{"compound": "3C-SiC", "space_group": "F-43m", "system": "Mo on Si's site", "method": "r2SCAN with HSE06 band edges", "remark": "such peaks were too low in GaN", "peak emission energy E_em for electron capture at charge +2 (if radiative) [eV]": 1.01}
{"compound": "InAl7N8", "space_group": "Cm", "system": "Bi on In's site, an ordered alloy", "method": "r2SCAN with HSE06 band edges", "remark": "such peaks were too low in GaN", "peak emission energy E_em for electron capture at charge +2 (if radiative) [eV]": 2.01}
{"compound": "2H-MoSe2", "space_group": "P63/mmc", "system": "Zn on Mo's site", "method": "r2SCAN+rVV10 with HSE06 band edges", "remark": "such peaks were too low in GaN", "emission maximum assuming radiative hole capture by a center of charge -2 [eV]": 0.99}
{"compound": "3R-molybdenum disulfide", "space_group": "R3m", "system": "Fe-on-Mo substitution (FeMo)", "method": "r2SCAN+rVV10 with HSE06 band edges", "remark": "such peaks were too low in GaN; this method missed its lab check on levels", "peak emission energy E_em for electron capture at charge 0 (if radiative) [eV]": 0.68}
{"compound": "HfZrO4", "space_group": "P21", "system": "Al on Hf's site, an ordered alloy", "method": "r2SCAN with HSE06 band edges", "remark": "such peaks were too low in GaN; this method missed its lab check on levels", "peak emission energy E_em for electron capture at charge 0 (if radiative) [eV]": 3.29}
{"compound": "cubic Y2O3", "space_group": "Ia-3", "system": "interstitial Ti", "method": "r2SCAN with HSE06 band edges", "remark": "a lower state may be missing; an unsure finite-size correction; such peaks were too low in GaN", "emission maximum assuming radiative hole capture by a center of charge +2 [eV]": 1.78}
{"compound": "t-zirconia", "system": "C-on-Zr substitution (CZr)", "method": "r2SCAN with HSE06 band edges", "remark": "an unsure finite-size correction; such peaks were too low in GaN", "emission maximum assuming radiative hole capture by a center of charge -4 [eV]": 3.04}
{"compound": "gallium phosphide (GaP)", "system": "Fe-on-Ga substitution (FeGa)", "method": "r2SCAN with HSE06 band edges", "remark": "such peaks were too low in GaN; this method missed its lab check on levels", "peak emission energy E_em for electron capture at charge 0 (if radiative) [eV]": 1.15}
{"compound": "ZnTe", "space_group": "F-43m", "system": "Co on Zn's site", "method": "r2SCAN+rVV10 with HSE06 band edges", "remark": "such peaks were too low in GaN; this method missed its lab check on levels", "emission maximum assuming radiative hole capture by a center of charge -1 [eV]": 1.26}
{"compound": "cubic carbon (C)", "space_group": "Fd-3m", "system": "substitutional Zr impurity (ZrC)", "method": "r2SCAN with HSE06 band edges", "remark": "such peaks were too low in GaN", "peak emission energy E_em for electron capture at charge +1 (if radiative) [eV]": 4.31}
{"compound": "cristobalite-like germanium diselenide", "space_group": "I-42d", "system": "B-on-Ge substitution (BGe)", "method": "r2SCAN+rVV10 with HSE06 band edges + a polaron self-interaction correction", "remark": "a charge may not be stable; such peaks were too low in GaN; this method missed its lab check on levels", "peak emission energy E_em for electron capture at charge 0 (if radiative) [eV]": 1.26}
{"compound": "α-Al2O3", "space_group": "R-3c", "system": "Ba on Al's site", "method": "r2SCAN with HSE06 band edges + a polaron self-interaction correction", "remark": "such peaks were too low in GaN; this method missed its lab check on levels", "peak emission energy E_em for electron capture at charge 0 (if radiative) [eV]": 4.34}
{"compound": "α-quartz silica", "system": "Ce-on-Si substitution (CeSi)", "method": "r2SCAN with HSE06 band edges", "remark": "such peaks were too low in GaN; not checked against measurements", "emission maximum assuming radiative hole capture by a center of charge -1 [eV]": 4.07}
{"compound": "B-tantalum pentoxide", "space_group": "C2/c", "system": "Cl-on-O substitution (ClO), occupying 4e with 2 Ta neighbours at an average 1.91 Å", "method": "r2SCAN with HSE06 band edges + a polaron self-interaction correction", "remark": "such peaks were too low in GaN; this method missed its lab check on levels", "emission maximum assuming radiative hole capture by a center of charge 0 [eV]": 3.72}
{"compound": "monoclinic gallium aluminum nitride (GaAl7N8)", "space_group": "Cm", "system": "Ru-on-Al substitution (RuAl), ordered alloy, Wyckoff position 4b, coordinated by 4 N at an average distance of 1.89 Å", "method": "r2SCAN with HSE06 band edges", "remark": "such peaks were too low in GaN", "emission maximum assuming radiative hole capture by a center of charge 0 [eV]": 2.16}
{"compound": "tungstenite (tungsten disulfide)", "space_group": "P6_3/mmc", "system": "Sn-on-W substitution (SnW)", "method": "r2SCAN+rVV10 with HSE06 band edges", "remark": "such peaks were too low in GaN", "emission maximum assuming radiative hole capture by a center of charge -2 [eV]": 1.03}
{"compound": "orthorhombic hafnium oxide (HfO2)", "space_group": "Pca2_1", "system": "interstitial Ru atom (Ru(i))", "method": "r2SCAN with HSE06 band edges", "remark": "a lower state may be missing; such peaks were too low in GaN", "emission maximum assuming radiative hole capture by a center of charge 0 [eV]": 2.45}
{"compound": "triclinic Ge4Se3S", "space_group": "P-1", "system": "interstitial B atom (B(i)), ordered alloy", "method": "r2SCAN+rVV10 with HSE06 band edges", "remark": "a lower state may be missing; a charge may not be stable; such peaks were too low in GaN", "emission maximum assuming radiative hole capture by a center of charge -2 [eV]": 0.64}
{"compound": "rhombohedral LaAlO3", "space_group": "R-3c", "system": "As on Al's site", "method": "r2SCAN with HSE06 band edges", "remark": "such peaks were too low in GaN", "emission maximum assuming radiative hole capture by a center of charge 0 [eV]": 2.08}
{"compound": "α-gallium oxide", "system": "Ni-on-Ga substitution (NiGa)", "method": "r2SCAN with HSE06 band edges", "remark": "such peaks were too low in GaN; this method missed its lab check on levels", "peak emission energy E_em for electron capture at charge 0 (if radiative) [eV]": 1.28}
{"compound": "alpha-GeTe", "space_group": "R3m", "system": "Cr on Ge's site", "method": "r2SCAN+rVV10 with HSE06 band edges", "remark": "such peaks were too low in GaN; this method missed its lab check on levels", "emission maximum assuming radiative hole capture by a center of charge -1 [eV]": 0.40}
{"compound": "ScAl7N8", "space_group": "Cm", "system": "Mg on Al's site, an ordered alloy, on the 2a site with 4 N neighbours at a mean 1.91 Å", "method": "r2SCAN with HSE06 band edges + a polaron self-interaction correction", "remark": "such peaks were too low in GaN; this method missed its lab check on levels", "peak emission energy E_em for electron capture at charge 0 (if radiative) [eV]": 3.63}
{"compound": "GeAsSe", "space_group": "Pnna", "system": "interstitial B", "method": "r2SCAN+rVV10 with HSE06 band edges", "remark": "a lower state may be missing; such peaks were too low in GaN", "emission maximum assuming radiative hole capture by a center of charge -1 [eV]": 1.24}
{"compound": "monoclinic boron carbide (B4C)", "space_group": "Cm", "system": "N-on-C substitution (NC), Wyckoff 2a site, 4-fold coordinated by B, mean neighbour distance 1.56 Å", "method": "r2SCAN with HSE06 band edges", "remark": "such peaks were too low in GaN; this method missed its lab check on levels", "emission maximum assuming radiative hole capture by a center of charge -1 [eV]": 1.79}
{"compound": "Pb2ZrTiO6", "space_group": "R3m", "system": "N on O's site, on the 9b site with 1 Zr + 1 Ti + 1 Pb neighbours at a mean 2.19 Å", "method": "r2SCAN with HSE06 band edges", "remark": "such peaks were too low in GaN; this method missed its lab check on levels", "peak emission energy E_em for electron capture at charge 0 (if radiative) [eV]": 1.82}
{"compound": "cassiterite (tin dioxide)", "system": "Sc-on-Sn substitution (ScSn)", "method": "r2SCAN with HSE06 band edges + a polaron self-interaction correction", "remark": "such peaks were too low in GaN; this method missed its lab check on levels", "peak emission energy E_em for electron capture at charge 0 (if radiative) [eV]": 0.96}
{"compound": "zinc selenide (ZnSe)", "system": "Sb-on-Zn substitution (SbZn)", "method": "r2SCAN with HSE06 band edges", "remark": "such peaks were too low in GaN", "emission maximum assuming radiative hole capture by a center of charge 0 [eV]": 1.29}
{"compound": "normal spinel magnesium aluminate", "system": "Ge-on-Mg substitution (GeMg)", "method": "r2SCAN with HSE06 band edges", "remark": "such peaks were too low in GaN", "emission maximum assuming radiative hole capture by a center of charge 0 [eV]": 3.04}
{"compound": "BN", "space_group": "F-43m", "system": "W on B's site", "method": "r2SCAN with HSE06 band edges", "remark": "an unsure finite-size correction; such peaks were too low in GaN", "peak emission energy E_em for electron capture at charge +2 (if radiative) [eV]": 3.87}
{"compound": "ferroelectric lithium tantalate", "space_group": "R3c", "system": "interstitial As atom (As(i))", "method": "r2SCAN with HSE06 band edges", "remark": "a lower state may be missing; an unsure finite-size correction; such peaks were too low in GaN", "emission maximum assuming radiative hole capture by a center of charge +4 [eV]": 1.42}
{"compound": "cubic scandium oxide", "system": "interstitial C atom (C(i))", "method": "r2SCAN with HSE06 band edges", "remark": "a lower state may be missing; an unsure finite-size correction; such peaks were too low in GaN", "peak emission energy E_em for electron capture at charge +4 (if radiative) [eV]": 1.28}
{"compound": "HfSiO4", "space_group": "I41/amd", "system": "Sb on Si's site", "method": "r2SCAN with HSE06 band edges", "remark": "a charge may not be stable; such peaks were too low in GaN; this method missed its lab check on levels", "emission maximum assuming radiative hole capture by a center of charge 0 [eV]": 2.18}